- Sn₄Ti₆Hf [P6̄m2]: DFT (r2SCAN) magnetic moment 0.00 μB per atom
- ZnBe₃Ta₂ [P6₃/mmc]: r²SCAN+rVV10 magnetic moment 0.00 μB per atom
- Pd₃S₂ [R32]: DFT (r2SCAN) magnetic moment 0.00 μB per atom
- ordered Cs₀.₅Na₀.₅Cd [R3m]: vdW-DF3-opt2 magnetic moment 0.00 μB per atom